| crystal | space group | theory | result |
|---|---|---|---|
| Tl₂CO₃ | C2/m, #12 | hybrid DFT (HSE06) | theoretical E_g 3.8 eV |
| Mg(OH)₂·H₂O | P1, #1 | r2SCAN+D3 | net spin moment 0.0 μB/atom |
| LaVS₃ | Pnma, #62 | r2SCAN+rVV10 | ρ_calc 4.83 g/cm3; energy relative to competing phases -10 meV atom⁻¹; atomisation energy per atom 5.59 eV atom⁻¹ |
| CsAgBTe₂ | C222, #21 | r2SCAN+rVV10 | atomic volume 32 Å3/atom |